Calculated properties

Q: What does DFT (r2SCAN) give for CaFe2O4-type BaHo2O4 (temperature: 300)?
A: The κ_L along c at 300 K (r2SCAN-BTE) is 3.91 W/m·K.

Q: What does DFT (r2SCAN) give for spinel MgRh2O4 (space group No. 227) (temperature: 300)?
A: The κ_L along c at 300 K (r2SCAN-BTE) is 55.21 W/m·K.

Task: estimate the DFT (r2SCAN) result for Sm3Ga5SnO14 (space group No. 143) (temperature: 300).
Answer: κ_L along c at 300 K (r2SCAN-BTE) 2.02 W/m·K

Task: estimate the DFT (r2SCAN) result for ScAl3(BO3)4 (space group No. 155) (temperature: 300).
Answer: κ_L along c at 300 K (r2SCAN-BTE) 11.52 W/m·K

Task: estimate the DFT (r2SCAN) result for SrAl2As2 (space group No. 166) (temperature: 300, grain: 50).
Answer: κ_L along c at 300 K (r2SCAN-BTE) 9.71 W/m·K and ratio of polycrystalline to single-crystal lattice thermal conductivity for 50 nm grains at 300 K in r2SCAN 53 %

Task: estimate the r²SCAN+rVV10 result for TaO2I (space group No. 63) (temperature: 300).
Answer: κ_L along c at 300 K (r2SCAN-BTE) 16.05 W/m·K

Task: estimate the DFT (r2SCAN) result for Fr2PoO3 (space group No. 14) (temperature: 300).
Answer: κ_L along c at 300 K (r2SCAN-BTE) 0.59 W/m·K